crystal, space group, functional, bulk modulus [GPa]
tetragonal Co2PdPt5, #139, PBEsol, 257
cubic Co7Rh, #225, HSE06, 188
rhombohedral AgF2Rb, #166, PBEsol, 18
cubic CHfN3Nb3, #221, HSE03, 322
trigonal BaO6PtW, #149, PET-OMat-S (machine-learned potential), 87
ZrAuSn2, P4/mmm, PET-MAD-S 1.6 (machine-learned potential), 93
trigonal Pd4SeTe7, #156, PET-OMAD-S (machine-learned potential), 72
monoclinic Al2La2SSe3, #6, PBEsol, 65
orthorhombic Se2TeY2, #71, PET-OMAD-S+D3(BJ) (machine-learned potential), 39
orthorhombic Cu2IrTi, #25, MACE-MPA-0 (machine-learned potential), 161
LiSnAs, R-3m, PBEsol, 44
trigonal InS3Si, #162, rVV10, 36
tetragonal HgS5Zn4, #82, Stillinger-Weber (force field), 83
tetragonal Al3Ir4Ti, #139, PET-OMat-S (machine-learned potential), 225
tetragonal AlSc2Zr, #123, PBEsol, 78
CdIn4Sb4S, R3m, PET-OMat-S (machine-learned potential), 39
Hf2W3, R-3m, HSE06, 205
tetragonal GaIn4Sc6Sn, #139, PET-MAD-S 1.6 (machine-learned potential), 60
CdZn4Al2, C2/m, PET-OMAD-S (machine-learned potential), 71
SrLaPSe, R3m, PET-MAD-S 1.6 (machine-learned potential), 52
Ba3Sc2ZrS5O4, P1, MACE-MPA-0 (machine-learned potential), 52
tetragonal Cd2GaLiO4, #121, MACE-MPA-0 (machine-learned potential), 78
monoclinic Fe2NaSe4Tl, #5, PBEsol, 27
cubic Cu3PTe4, #215, HISS, 57